Computed values

Si (silicon), Au–Sn defect pair (AuSi–SnSi), charge +1, spin 1, about C3v symmetry, nucleus: Si with 4 Si at 2.34 to 2.36 Å, 3.91 Å from the atom with the most spin, mean of 6 alike | r²SCAN on HSE06 geometries (remark: the ground state is unsure) | atomic spin population (Voronoi partitioning): 0.034 electrons
monoclinic zirconia (P21/c), Cl–O defect pair (Cl_{O}–O_{i}), charge -2, spin 1/2, on the O site with 3 Zr at a mean 2.09 Å, about C1 symmetry, nucleus: Zr with 7 O at 2.06 to 2.28 Å, 3.15 Å from the atom with the most spin | HSE06 | atomic spin population (Voronoi partitioning): 0.151 electrons | s-orbital spin population in the atom's PAW sphere: 0.011 electrons | integrated p spin density inside the atomic PAW sphere: 0.001 electrons | d-orbital spin population in the atom's PAW sphere: 0.106 electrons | f-projected spin magnetization within the atom's PAW sphere: 0.001 electrons
monoclinic hafnium oxide (P21/c), Ca–Nb defect pair (CaHf–NbHf), charge -2, spin 1/2, about C1 symmetry, nucleus: Hf with 7 O at 2.04 to 2.24 Å, 3.59 Å from the atom with the most spin | PBEsol on HSE06 geometries | atomic spin population (Voronoi partitioning): 0.003 electrons
HfZrO4 (Pc), Ga on Hf's site next to Si on Hf's site, polar orthorhombic phase, Hf and Zr in alternate (001) planes, charge 0, spin 1/2, about C1 symmetry, nucleus: Si with 6 O at 1.74 to 1.91 Å, part of the defect, 1.74 Å from the atom with the most spin | DD-PBE0 on HSE06 geometries (remark: a lower, rearranged state exists) | atomic spin population (Voronoi partitioning): -0.012 electrons
4H-silicon carbide (P63mc), S–vacancy defect pair (SC–VSi), 4H polytype, charge -1, spin 1/2, on the hexagonal site of C and the quasi-cubic site of Si, about C1 symmetry, nucleus: Si with 4 C at 1.84 to 1.89 Å, 1.84 Å from the atom with the most spin | r²SCAN on HSE06 geometries | atomic spin population (Voronoi partitioning): 0.005 electrons
hexagonal lanthanum oxide, Hf–Hf defect pair (HfLa–HfLa), charge -1, spin 1/2, about C1 symmetry, nucleus: Hf with 5 O at 2.05 to 2.16 Å, part of the defect, 7.63 Å from the atom with the most spin | DD-PBE0 on HSE06 geometries (remark: this charge is never the stable one; the cell is far too small for this state) | atomic spin population (Voronoi partitioning): 0.002 electrons
β-gallium oxide, Be–Hf defect pair (BeGa–HfGa), charge +1, spin 1/2, on the Ga site with 4 O at a mean 1.84 Å and the Ga site with 6 O at a mean 2.00 Å, about C1 symmetry, nucleus: Hf with 6 O at 2.02 to 2.13 Å, part of the defect, 4.68 Å from the atom with the most spin | PBEsol on HSE06 geometries | atomic spin population (Voronoi partitioning): 0.000 electrons
cubic diamond (carbon), Mg–O defect pair (MgC–OC), charge -1, spin 1/2, about Cs symmetry, nucleus: C with 4 C at 1.48 to 1.55 Å, 1.48 Å from the atom with the most spin, mean of 2 alike | r²SCAN on HSE06 geometries | atomic spin population (Voronoi partitioning): -0.005 electrons
GaN (gallium nitride), Ag substituting for Ga (AgGa), charge +1, spin 3/2, about C3v symmetry, nucleus: Ag with 4 N at 2.14 Å, part of the defect and with the most spin | HSE06 | atomic spin population (Voronoi partitioning): 0.540 electrons | s-orbital spin population in the atom's PAW sphere: -0.024 electrons | integrated p spin density inside the atomic PAW sphere: 0.045 electrons | d-orbital spin population in the atom's PAW sphere: 0.458 electrons | f-projected spin magnetization within the atom's PAW sphere: 0.003 electrons
diamond-cubic Ge (Fd-3m), Co on Ge's site, at the measured lattice, charge 0, spin 1/2, about C3v symmetry, nucleus: Ge with 4 Ge at 2.44 to 2.46 Å, 3.99 Å from the atom with the most spin, mean of 3 alike | DD-PBE0 on HSE06 geometries (remark: may be spin-contaminated) | atomic spin population (Voronoi partitioning): 0.005 electrons
InP (indium phosphide), P–P defect pair (PIn–PIn), charge -1, spin 1/2, about C1 symmetry, nucleus: In with 4 P at 2.55 to 2.58 Å, 4.41 Å from the atom with the most spin | r²SCAN on HSE06 geometries (remark: this charge is never the stable one) | atomic spin population (Voronoi partitioning): 0.025 electrons
GaAs (gallium arsenide), Ga–N defect pair (GaAs–NAs), charge -1, spin 1/2, about C1 symmetry, nucleus: Ga with 3 As at 2.44 to 2.48 Å and 1 Ga at 2.50 Å, 2.5 Å from the atom with the most spin | PBEsol on HSE06 geometries | atomic spin population (Voronoi partitioning): 0.146 electrons